First-principles data

compound; symmetry; case; method; remark; ΔEf [eV]
SnNi9Cr2; P4/mmm; neutral point defect V_Ni (site 4 of 4), 48-atom cell, from the pure elements; SevenNet-l3i5 (machine-learned potential); -; 1.10
ReW3S2Se6; Pm; neutral point defect V_Se (site 1 of 6), 24-atom cell, from the pure elements; PET-OMAD-S (machine-learned potential); doubtful: it includes the strain energy of another functional's geometry; 3.12
Zn7MgS5Se3; Cm; neutral point defect V_S (site 5 of 5), 32-atom cell, from the pure elements; r²SCAN; -; 4.20
SnTi2HfS8; P2/m; neutral point defect O_i, 24-atom cell, from the pure elements; vdW-DF; doubtful: it includes the strain energy of another functional's geometry; -0.77
HfCu8In3; P3m1; neutral Cu vacancy (site 1 of 4), 36-atom cell, from the pure elements; PBEsol; -; 1.18
Al3Au2RhZrHf2; Amm2; neutral point defect Hf_Al (site 2 of 2), 36-atom cell, from the pure elements; PBEsol; -; 1.28
MgCd3SeTe3; R3m; neutral Te vacancy (site 3 of 3), 32-atom cell, from the pure elements; r²SCAN; -; 2.97
WCo2Si3; P-4m2; neutral point defect V_Co, 24-atom cell, from the pure elements; PBEsol; -; 3.63
CdSb2; I4122; neutral Sb-on-Cd antisite, 24-atom cell, Cd-rich; r²SCAN+D3(BJ); -; 1.62
Ru2Pt5AgAl7; Cm; neutral Ru vacancy (site 1 of 2), 45-atom cell, from the pure elements; r²SCAN; -; 1.19
MgZn3SSe3; P3m1; neutral Li interstitial, 32-atom cell, from the pure elements; r²SCAN; -; 0.88
ZnPd14Sc; P4/mmm; neutral point defect V_Pd (site 2 of 5), 32-atom cell, from the pure elements; PBEsol; -; 1.22
YSc5InN7; Cm; neutral Li interstitial, 28-atom cell, from the pure elements; PBEsol; -; 2.18
Zn5CuIr2; I4/mmm; neutral point defect Cu_Zn (next to 4 Ir and 8 Zn), 32-atom cell, from the pure elements; r²SCAN+SOC; -; -0.05
In2Sb2SeTe5; Cm; neutral Te-on-In antisite (6-fold site), 30-atom cell, from the pure elements; rVV10; -; 0.83
FeMnSi2; P4/mmm; neutral point defect Mn_Fe, 32-atom cell, from the pure elements; BEEF-vdW; doubtful: it includes the strain energy of another functional's geometry; 0.38